According to HSE06, the CaAg₂(CO₃)₂(01-18) surface (R-3) (outermost layer O, subsurface AgO, from the bulk band edges) has an electron affinity (EA) of 3.40 eV.

At the r²SCAN+rVV10 level, the (010) surface of TlPbI3 (Cmcm) (ending in half a plane of Tl over 2 I, from the bulk band edges) shows an electron affinity (EA) of 3.09 eV.

According to HSE06, the ordered Sn₀.₅Ge₀.₅Te(100) surface (Pnma) (outermost layer 2 Te, subsurface Sn, from the bulk band edges) has an electron affinity (EA) of 4.13 eV.

According to HSE06, the (100) facet of barium bismuth fluoride (BaBi₂F₈) (C2/m) (outermost layer 2 F, subsurface F, from the bulk band edges) has an electron affinity (EA) of 2.41 eV.

At the HSE06 level, the (010) surface of Zn2GaO2N (Cmc21) (ending in Zn2GaO2N over Zn2GaO2N, from the bulk band edges) shows an electron affinity (EA) of 4.12 eV.

At the HSE06 level, the (101) surface of SrCuSF (P4/nmm) (ending in S over CuF, from the bulk band edges) shows an electron affinity (EA) of 2.06 eV.

According to HSE06, the (001) facet of Rb₂ZnI₄ (rubidium tetraiodozincate) (P2₁/m) (outermost layer Rb, subsurface I, from the bulk band edges) has an electron affinity (EA) of -0.22 eV.

At the HSE06 level, the (10-10) facet of Ba₂Mg₁₂Sn₇ intermetallic (P-3) (outermost layer Mg, subsurface Sn and Ba, from the bulk band edges) shows an electron affinity (EA) of 2.96 eV.

At the r²SCAN+U level, the SrCo₃(P₂O₇)₂(100) surface (P2₁/c) (outermost layer O (out of PO), subsurface half a plane of Sr, P (out of PO) and O, from the bulk band edges) shows an electron affinity (EA) of 3.23 eV.

According to HSE06, the Cu₃NbTe₃Se(11-20) surface (R3m) (outermost layer half a plane of Cu₂Te₂, subsurface CuNbTeSe, from the bulk band edges) has an electron affinity (EA) of 3.30 eV.

At the HSE06 level, the (110) facet of Rb₃Ta(O₂)₄ (rubidium tetraperoxotantalate) (I-42m) (outermost layer half a plane of Rb, subsurface O, from the bulk band edges) shows an electron affinity (EA) of -0.46 eV.

At the r²SCAN+U level, the MnHfSb₂O₈(010) surface (Cmmm) (outermost layer 2 O, subsurface MnHfSb₂O₄, from the bulk band edges) shows an electron affinity (EA) of 5.56 eV.

According to HSE06, the (101) surface of MnAlSi (I4mm) (ending in Si over Mn, from the bulk band edges) has an electron affinity (EA) of 3.25 eV.

According to r2SCAN, the (100) surface of BaMgF4 (Cmc21) (ending in BaMgF4 over BaMgF4, from the bulk band edges) has an electron affinity (EA) of -0.50 eV.

At the HSE06 level, the cubic strontium hafnium oxide(110) surface (outermost layer half a plane of O, subsurface SrHfO, from the bulk band edges) shows an electron affinity (EA) of 1.61 eV.

At the r2SCAN level, the (21-1) facet of lutetium yttrium oxide (LuYO₃) (C2) (outermost layer 3 O, subsurface 3 O and 3 O, from the bulk band edges) shows an electron affinity (EA) of 1.64 eV.

According to r2SCAN, the (010) facet of barium yttrium copper sulfide (Ba₂YCu₅S₆) (C2/m) (outermost layer Ba₂YCu₅S₆, subsurface Ba₂YCu₅S₆, from the bulk band edges) has an electron affinity (EA) of 2.90 eV.

According to r2SCAN, the Sr₂ZnGe₂O₇ melilite(101) surface (outermost layer O (out of GeO), subsurface Sr, O, O, Ge (out of GeO) and O, from the bulk band edges) has an electron affinity (EA) of 2.45 eV.

At the r²SCAN+rVV10 level, the (010) facet of VO(S₂O₇)(SO₄) (P-1) (outermost layer O, subsurface O and O, from the bulk band edges) shows an electron affinity (EA) of 8.57 eV.

At the r²SCAN+rVV10 level, the (0001) facet of ZrS₂ (zirconium(IV) sulfide) (R-3m) (outermost layer S, subsurface Zr, S and S, from the bulk band edges) shows an electron affinity (EA) of 5.47 eV.

According to r2SCAN, the (110) surface of monticellite (CaMgSiO4) (Pnma) (ending in SiO over 2 O and O, from the bulk band edges) has an electron affinity (EA) of 1.48 eV.

At the HSE06 level, the (110) facet of barium indium oxide (Ba₈In₈O₁₉) (Cm) (outermost layer Ba, subsurface O and In₂O₃, from the bulk band edges) shows an electron affinity (EA) of 1.67 eV.

At the r2SCAN level, the (111) facet of ZnNi(CN)₄ (zinc tetracyanonickelate(II)) (P4₂/mcm) (outermost layer half a plane of Ni, subsurface ZnCN, from the bulk band edges) shows an electron affinity (EA) of 3.56 eV.

According to r²SCAN+rVV10, the (001) surface of Cd2SnSiAs4 (I-4) (ending in half a plane of As over CdSi, from the bulk band edges) has an electron affinity (EA) of 4.80 eV.

According to HSE06, the (110) surface of Ag2P2O7 (C2/m) (ending in 2 O over Ag, from the bulk band edges) has an electron affinity (EA) of 5.43 eV.

At the r2SCAN level, the (100) facet of magnesium ruthenium oxide (Mg₂RuO₄) (P4₁22) (outermost layer half a plane of O, subsurface 2 Mg, from the bulk band edges) shows an electron affinity (EA) of 3.14 eV.

According to HSE06, the ScGa(BO₃)₂(10-11) surface (R-3) (outermost layer half a plane of Ga, subsurface O, from the bulk band edges) has an electron affinity (EA) of 2.96 eV.

According to r2SCAN, the (110) surface of InGa3N4 (P-43m) (ending in InGaN2 over N, from the bulk band edges) has an electron affinity (EA) of 4.12 eV.

At the HSE06 level, the (10-10) surface of LaScTeO6 (P-31c) (ending in Sc (out of ScTe) over 2 O, 2 O, Te (out of ScTe) and 2 O, from the bulk band edges) shows an electron affinity (EA) of 1.58 eV.

At the r²SCAN+rVV10 level, the (001) facet of Ba(AsF₆)₂ (barium hexafluoroarsenate) (P1) (outermost layer F, subsurface F, F and As, from the bulk band edges) shows an electron affinity (EA) of 4.79 eV.

According to r2SCAN, the (001) facet of strontium lanthanum tantalum nitride (SrLa₂Ta₂N₆) (I4/mmm) (outermost layer N, subsurface La, from the bulk band edges) has an electron affinity (EA) of 2.70 eV.

At the r²SCAN+U level, the RbMnF₄·H₂O(101) surface (C2/c) (outermost layer Rb, subsurface FH, from the bulk band edges) shows an electron affinity (EA) of 3.80 eV.